Simulation summary

At the LDA level, MoReS4 (space group P-6m2) (remark: doubtful: it includes the strain energy of another functional's geometry) shows a formation energy per atom of -0.8 eV atom⁻¹.

According to SevenNet-l3i5 (machine-learned potential), AlCu₂O₄Sc (space group P3̄m1, No. 164) has a shear modulus (VRH average) of 50.64 GPa, an E_VRH of 136.3 GPa, a stiffness matrix element C11 of 199.5 GPa, a stiffness matrix element C12 of 83.95 GPa, a stiffness matrix element C13 of 98.09 GPa and a stiffness matrix element C33 of 465.8 GPa.

At the r2SCAN level, Al₂Co₈NbTi (space group P3m1, No. 156) (remark: doubtful) shows a near-Fermi-level density of states (DOS, window half-width ≈ 0.4 eV) of 0.924 states/eV per atom, a near-E_F spin polarization of -41.72 % and a max. atomic spin moment m_s of 1.646 μB.

At the PBE+D3(BJ) level, ClPSi (space group Ima2, No. 46) shows a min. optical phonon freq. at Γ (imag. as negative) of 68.85 cm^-1, a ⟨ε_∞⟩ of 5.525 and a zero-frequency electronic refractive index (directional average) of 2.351.